Relaxed structures from a DFT study of these cases:
- rock-salt CaO with 2 Zn for Ca in 16 formula units; one quasi-random cell, stress-free
- wurtzite CaO with 2 Zn for Ca in 16 formula units; one quasi-random cell, stress-free
- wurtzite ZnO; stress-free

They can include metastable forms, forms that only their symmetry keeps from distorting, and reference structures, such as a clean host or a free molecule. Many lattices were held, and may come from another functional. Learned potentials proposed many of the starting structures, and made any amorphous part.

A crystal, started in the rock salt structure (Ca7ZnO8), relaxed in PBEsol with the lattice free:
{"group": "Fmm2", "cell": {"a": 9.403, "b": 13.311, "c": 13.335}, "sites": [["Ca", "4a", 0, 0, 0.7446], ["Ca", "4a", 0, 0, 0.9993], ["Ca", "8c", 0, 0.247, 0.4952], ["Ca", "8c", 0, 0.2476, 0.2453], ["Ca", "16e", 0.2465, 0.1228, 0.3715], ["Ca", "16e", 0.2483, 0.1232, 0.1213], ["O", "8b", 0.25, 0.25, 0.2463], ["O", "8b", 0.25, 0.25, 0.4955], ["O", "8c", 0, 0.1163, 0.3696], ["O", "8c", 0, 0.1205, 0.6169], ["O", "8c", 0, 0.125, 0.8702], ["O", "8c", 0, 0.1262, 0.1204], ["O", "8d", 0.2422, 0, 0.2464], ["O", "8d", 0.2442, 0, 0.4967], ["Zn", "4a", 0, 0, 0.2594], ["Zn", "4a", 0, 0, 0.5004]]}

A crystal, started in the rock salt structure (Ca7ZnO8), relaxed in r2SCAN+rVV10 with the lattice free:
{"group": "Fmm2", "cell": {"a": 9.429, "b": 13.332, "c": 13.345}, "sites": [["Ca", "4a", 0, 0, 0.7438], ["Ca", "4a", 0, 0, 0.9988], ["Ca", "8c", 0, 0.2473, 0.4961], ["Ca", "8c", 0, 0.2473, 0.2463], ["Ca", "16e", 0.2463, 0.1227, 0.3713], ["Ca", "16e", 0.2498, 0.1231, 0.1212], ["O", "8b", 0.25, 0.25, 0.2465], ["O", "8b", 0.25, 0.25, 0.4959], ["O", "8c", 0, 0.1152, 0.3711], ["O", "8c", 0, 0.1221, 0.6181], ["O", "8c", 0, 0.1226, 0.1239], ["O", "8c", 0, 0.1251, 0.8711], ["O", "8d", 0.2428, 0, 0.2461], ["O", "8d", 0.243, 0, 0.4964], ["Zn", "4a", 0, 0, 0.2514], ["Zn", "4a", 0, 0, 0.4928]]}

A crystal, started in the rock salt structure (Ca7ZnO8), relaxed in LDA with the lattice free:
{"group": "Fmmm", "cell": {"a": 9.297, "b": 13.135, "c": 13.155}, "sites": [["Ca", "8i", 0, 0, 0.1274], ["Ca", "16k", 0.25, 0.1232, 0.25], ["Ca", "16m", 0, 0.2473, 0.3752], ["Ca", "16o", 0.2464, 0.1226, 0.5], ["O", "8h", 0, 0.1152, 0.5], ["O", "8h", 0, 0.1252, 0], ["O", "16j", 0.25, 0.25, 0.1246], ["O", "16m", 0, 0.1226, 0.2528], ["O", "16n", 0.2438, 0, 0.3748], ["Zn", "8i", 0, 0, 0.3788]]}

A crystal, started in the wurtzite structure (Ca7ZnO8), loosely relaxed in PBEsol with the lattice free:
{"group": "P2/m", "cell": {"a": 8.194, "b": 7.763, "c": 8.22, "beta": 109.45}, "sites": [["Ca", "2m", 0.0375, 0, 0.2088], ["Ca", "2m", 0.4559, 0, 0.2907], ["Ca", "2n", 0.0504, 0.5, 0.2083], ["Ca", "4o", 0.2145, 0.2564, 0.5393], ["Ca", "4o", 0.2939, 0.2614, 0.9592], ["O", "2m", 0.2135, 0, 0.0406], ["O", "2m", 0.2933, 0, 0.4613], ["O", "2n", 0.1973, 0.5, 0.0296], ["O", "2n", 0.3095, 0.5, 0.4449], ["O", "4o", 0.0426, 0.2522, 0.7055], ["O", "4o", 0.4657, 0.272, 0.7838], ["Zn", "2n", 0.4681, 0.5, 0.3047]]}

A crystal, started in the wurtzite structure (Ca7ZnO8), relaxed in PBEsol with the lattice free:
{"group": "Pm", "cell": {"a": 8.191, "b": 7.759, "c": 8.226, "beta": 109.33}, "sites": [["Ca", "1a", 0.3346, 0, 0.164], ["Ca", "1a", 0.4098, 0, 0.5829], ["Ca", "1a", 0.827, 0, 0.6643], ["Ca", "1a", 0.9153, 0, 0.0827], ["Ca", "1b", 0.3215, 0.5, 0.161], ["Ca", "1b", 0.419, 0.5, 0.5773], ["Ca", "2c", 0.0768, 0.2586, 0.4161], ["Ca", "2c", 0.1574, 0.2558, 0.8339], ["Ca", "2c", 0.5887, 0.2593, 0.9122], ["Ca", "2c", 0.6648, 0.2621, 0.3332], ["O", "1a", 0.0782, 0, 0.912], ["O", "1a", 0.158, 0, 0.3327], ["O", "1a", 0.5847, 0, 0.4139], ["O", "1a", 0.6647, 0, 0.8347], ["O", "1b", 0.0597, 0.5, 0.9282], ["O", "1b", 0.1609, 0.5, 0.3307], ["O", "1b", 0.5608, 0.5, 0.395], ["O", "1b", 0.6716, 0.5, 0.8079], ["O", "2c", 0.3267, 0.2528, 0.6649], ["O", "2c", 0.4139, 0.2518, 0.0766], ["O", "2c", 0.8376, 0.2712, 0.1589], ["O", "2c", 0.9053, 0.2724, 0.5906], ["Zn", "1b", 0.8434, 0.5, 0.6879], ["Zn", "1b", 0.925, 0.5, 0.0943]]}

A crystal, started in the wurtzite structure (Ca7ZnO8), loosely relaxed in r2SCAN+rVV10 with the lattice free:
{"group": "Pm", "cell": {"a": 8.209, "b": 7.785, "c": 8.242, "beta": 109.36}, "sites": [["Ca", "1a", 0.3341, 0, 0.164], ["Ca", "1a", 0.41, 0, 0.5829], ["Ca", "1a", 0.8275, 0, 0.6642], ["Ca", "1a", 0.9147, 0, 0.0827], ["Ca", "1b", 0.3219, 0.5, 0.1615], ["Ca", "1b", 0.4189, 0.5, 0.5776], ["Ca", "2c", 0.0766, 0.2588, 0.4161], ["Ca", "2c", 0.1573, 0.2561, 0.8342], ["Ca", "2c", 0.5884, 0.2592, 0.912], ["Ca", "2c", 0.665, 0.2619, 0.3328], ["O", "1a", 0.0783, 0, 0.9121], ["O", "1a", 0.1577, 0, 0.333], ["O", "1a", 0.5849, 0, 0.4136], ["O", "1a", 0.6645, 0, 0.8345], ["O", "1b", 0.0595, 0.5, 0.9278], ["O", "1b", 0.1603, 0.5, 0.3301], ["O", "1b", 0.5628, 0.5, 0.3972], ["O", "1b", 0.6731, 0.5, 0.8094], ["O", "2c", 0.3268, 0.253, 0.6651], ["O", "2c", 0.414, 0.252, 0.077], ["O", "2c", 0.8378, 0.2717, 0.1584], ["O", "2c", 0.9051, 0.2729, 0.5908], ["Zn", "1b", 0.8425, 0.5, 0.6868], ["Zn", "1b", 0.9237, 0.5, 0.0921]]}

A crystal, started in the wurtzite structure (Ca7ZnO8), loosely relaxed in LDA with the lattice free:
{"group": "Pm", "cell": {"a": 8.09, "b": 7.668, "c": 8.127, "beta": 109.46}, "sites": [["Ca", "1a", 0.3341, 0, 0.1641], ["Ca", "1a", 0.4102, 0, 0.5828], ["Ca", "1a", 0.8275, 0, 0.664], ["Ca", "1a", 0.9148, 0, 0.0828], ["Ca", "1b", 0.3214, 0.5, 0.1612], ["Ca", "1b", 0.419, 0.5, 0.5776], ["Ca", "2c", 0.0766, 0.2585, 0.4164], ["Ca", "2c", 0.1571, 0.2562, 0.8341], ["Ca", "2c", 0.5885, 0.2593, 0.912], ["Ca", "2c", 0.665, 0.2616, 0.3326], ["O", "1a", 0.0782, 0, 0.9124], ["O", "1a", 0.1581, 0, 0.333], ["O", "1a", 0.5846, 0, 0.4136], ["O", "1a", 0.6646, 0, 0.8343], ["O", "1b", 0.0591, 0.5, 0.928], ["O", "1b", 0.1611, 0.5, 0.331], ["O", "1b", 0.5624, 0.5, 0.3964], ["O", "1b", 0.6731, 0.5, 0.8091], ["O", "2c", 0.3268, 0.2529, 0.6654], ["O", "2c", 0.4142, 0.2519, 0.0769], ["O", "2c", 0.8377, 0.2714, 0.1586], ["O", "2c", 0.9051, 0.2726, 0.5905], ["Zn", "1b", 0.8426, 0.5, 0.6859], ["Zn", "1b", 0.9237, 0.5, 0.0929]]}
